formula, case, functional, remark, "shortest N–Te bond length, q = +1 [Å]"
ZnTe (zinc telluride), interstitial N (N_i), r2SCAN+rVV10, this charge state isn't settled, 1.96